DFT results

r2SCAN run on Ba3H5Cl in Cmcm finished: CBM effective mass = 1.30 m₀
r2SCAN run on Ga₂IrZr₂ in P4/mbm, #127 finished: σ_abs/V for a small spherical nanoparticle in water at λ = 400–700 nm = 12 μm²/μm³, σ_abs/V for a small spherical nanoparticle in water at λ = 700–1350 nm = 5.0 μm²/μm³